| Compound | System | Method | Rh-O distance in the transition state (breaking bond) [Å] | Magnitude of the transition state's imaginary frequency (rigid slab) [cm-1] | Net Bader charge on the adsorbate in the transition state [e] | Zero-point correction to the forward barrier [eV] |
|---|---|---|---|---|---|---|
| Rh(acac)(CO)* → Rh(CO)* + acac* on Rh(211) | acac: acetylacetonate | rev-vdW-DF2 | 2.96 | 60 | -0.71 | -0.01 |